HSE run on interstitial H near the polar-face SiO2/4H-SiC interfaces, model 3, C-face (000-1) 4H-SiC/a-SiO2 interface 2, 2.4 Å on the SiO2 side, bonded to 1 O in the +1 state and to 1 O in the -1 state (remark: one site in one model; shallow levels aren't counted; includes a wider rearrangement of the stack; its rebonding leaves an atom further out short of a bond; involves a charge that breaks a bond of the interface's own; the H stays a proton, with its electrons on the stack's own atoms; its depth differs with its charge) finished: stable charge with the Fermi level at the VBM of 4H-SiC = 1 e, stable charge with the Fermi level at the CBM of 4H-SiC = -1 e